Simulation summary

| compound | symmetry | case | theory | theoretical minimum vertical band gap [eV] |
|---|---|---|---|---|
| K2As4S7 | No. 15 | cell parameters taken from K2Sb4S7 | PBEsol | 1.759 |